First-principles data

DFT (r2SCAN) gives Sc2ZrN3 in No. 71 a theoretical density of 5.33 g/cc, an E_hull (compound itself excluded from the hull) of -1 meV per atom, an E_coh per atom of 6.83 eV/atom and a DOS(EF) of 0.19 per eV per atom.
r2SCAN+rVV10 gives Na3LuY2(P2S6)3 in No. 1 a calculated VBM–CBM gap of 2.9 eV.
DFT (r2SCAN) predicts that ScAl in No. 99 has a volume of 19 Å³/atom.
DFT (r2SCAN) gives Ir10Pt2Au16Be10Cd2Al5 in No. 87 a volume of 14 Å³/atom.
HSE06 with spin-orbit coupling predicts that β-GaAlO3 has an Eg,dir − Eg (HSE06+SOC) of 0.06 eV and a SOC-induced band gap narrowing (HSE06) of 0.00 eV.
r2SCAN+rVV10 predicts that CsCu3S4 in I-42m has a calculated lowest direct bandgap of 0.89 eV.
DFT (r2SCAN) predicts that Rh4PtCu4Zn7Ge2 in No. 123 has a G-modulus of 53 GPa and a modulus of elasticity in tension of 143 GPa.
DFT (r2SCAN) gives Ag4ScSn3Te8 in No. 166 a volume of 29 Å³/atom.